## YPd4HgCd (Cmmm)
DFT-r2SCAN results
theoretical band gap: 0.00 eV

## SrO (R-3m)
DFT-r2SCAN results
net magnetic moment: 0.00 μB per atom

## SmRu2Si2 (Pnma)
DFT-r2SCAN results
density: 8.13 g/cm³
energy above competing phases: 85 meV/atom
states at Fermi level: 0.41 per eV per atom

## Fe8SnSe18 (C2/c)
DFT-PBEsol results
formation energy: -0.41 eV per atom

## ordered MgIn0.25Ga1.75Te4(110) slab (P-4)
DFT-r2SCAN results
surface energy: 0.41 J/m²

## Dy2O2S (dysprosium oxysulfide) (P63/mmc)
DD-r2SCANH results
remark: 4f levels left out
excess of the least direct gap over the band gap by DD-r2SCANH: 0.14 eV

## Ag15Hg2Al15O32 (Cm)
DFT-r2SCAN results
net magnetic moment: 0.00 μB per atom

## PbCdS2 (Fd-3m)
r2SCAN+rVV10 results
net magnetic moment: 0.00 μB per atom

## K2TeO4 (potassium tellurate) (Pnma)
DFT-r2SCAN results
net magnetic moment: 0.00 μB per atom

## NbMoO4 (P21)
DFT-HSE06 results
theoretical least direct gap: 1.30 eV

## CaNiO3 (Pnma)
DFT-r2SCAN results
net magnetic moment: 0.00 μB per atom

## RhSe2 (Pnma)
DFT-r2SCAN results
formation energy: -0.52 eV per atom